Calculated properties

HfTiSe4 (P-3m1), S substituting for Se (next to 3 Ti), 1 in 16
functional: r2SCAN+D3(BJ)
a: 3.645 angstrom
unit-cell edge length c: 12.17 angstrom
average of the 3 shortest interatomic distances from the doping site: 2.443 angstrom
volume change per atom: -0.695 %

Sc2InN3 (I4/mmm)
functional: DFT-PBE
a: 3.236 angstrom
unit-cell edge length c: 13.84 angstrom

Cr2F5 (C2/c), vanadium atom occupying a Cr lattice site (6-fold site), 1 in 8
functional: DFT (LDA)
a: 7.604 angstrom
cell length b: 7.237 angstrom
unit-cell edge length c: 6.989 angstrom
average of the 6 shortest interatomic distances from the doping site: 1.909 angstrom
volume change per atom: 0.473 %

NaLiNb2O6 (R3), point defect Sn(Nb) (site 1 of 2), 1 in 8
functional: DFT-PBE
a: 5.415 angstrom
unit-cell edge length c: 14.01 angstrom
average of the 3 shortest interatomic distances from the doping site: 2.056 angstrom
volume change per atom: 0.894 %

In6Ga2Te7S (Amm2)
functional: DFT-PBE
a: 6.935 angstrom
cell length b: 12.01 angstrom
unit-cell edge length c: 12.06 angstrom
volumetric mass density: 5.800 g/cm^3
mean nearest-neighbour distance: 2.861 angstrom
average bond length from Ga to its 4 closest atoms: 2.686 angstrom

WCrSe4 (P-6m2), point defect Br(Se) (next to 3 W), 1 in 16
functional: rev-vdW-DF2
a: 3.256 angstrom
unit-cell edge length c: 12.81 angstrom
average of the 3 shortest interatomic distances from the doping site: 2.614 angstrom
volume change per atom: -0.643 %

MoCo, film with its surfaces parallel to the (101) planes, about 8 Å thick ({111} on the underlying cubic axes)
functional: DFT-PBEsol
a: 2.615 angstrom
cell length b: 4.495 angstrom
mean nearest-neighbour distance: 2.501 angstrom
thickness between the outermost atoms: 6.242 angstrom

BaAlGe (P-6m2), point defect Zn(Al), under +2.25% of biaxial strain in the (0001) plane (on the ordered crystal's own axes), 1 in 8
functional: DFT-PBE
a: 4.482 angstrom
unit-cell edge length c: 5.087 angstrom
average of the 3 shortest interatomic distances from the doping site: 2.570 angstrom
volume change per atom: -0.419 %

Zr2NiZnAl2 (C2/m)
functional: DFT-PBEsol
a: 9.887 angstrom
cell length b: 3.807 angstrom
unit-cell edge length c: 5.237 angstrom
volumetric mass density: 6.077 g/cm^3
mean nearest-neighbour distance: 2.553 angstrom
cell angle beta (conventional cell): 91.94 deg

GeSi3O8 (Cmmm), point defect F(O) (site 1 of 3), 1 in 16
functional: DFT-PBEsol
a: 5.955 angstrom
cell length b: 6.178 angstrom
unit-cell edge length c: 5.567 angstrom
average of the 3 shortest interatomic distances from the doping site: 1.999 angstrom
volume change per atom: 3.598 %

Li2CdSiGe2 (R3m)
functional: DFT-PBE
a: 4.348 angstrom
unit-cell edge length c: 21.24 angstrom
volumetric mass density: 4.293 g/cm^3
mean nearest-neighbour distance: 2.573 angstrom
minimum interatomic distance: 2.437 angstrom

InSb3Te6, As substituting for Te (site 5 of 6) in a sheet, 1 in 12
functional: DFT-PBEsol
a: 4.182 angstrom
cell length b: 7.222 angstrom
thickness between the outermost atoms: 7.417 angstrom
average of the 3 shortest interatomic distances from the doping site: 2.738 angstrom
per-atom area change ΔA/A0: -2.320 %

MoSSe (P-6m2)
functional: r2SCAN+D3(BJ)
a: 3.233 angstrom
unit-cell edge length c: 25.33 angstrom

SiGe2N4 (P21/m)
functional: DFT-r2SCAN
a: 7.877 angstrom
cell length b: 3.020 angstrom
unit-cell edge length c: 7.900 angstrom
volumetric mass density: 4.660 g/cm^3
mean nearest-neighbour distance: 1.774 angstrom
cell angle beta (conventional cell): 119.6 deg

SnSi2CGe2 (Imm2)
functional: DFT-PBE
a: 3.840 angstrom
cell length b: 11.32 angstrom
unit-cell edge length c: 5.425 angstrom
volumetric mass density: 4.675 g/cm^3
mean nearest-neighbour distance: 2.136 angstrom
minimum interatomic distance: 1.898 angstrom

SnO2 (Cmmm), under +1% of biaxial strain in the (110) plane
functional: DFT-PBEsol
a: 6.724 angstrom
cell length b: 6.801 angstrom
unit-cell edge length c: 3.238 angstrom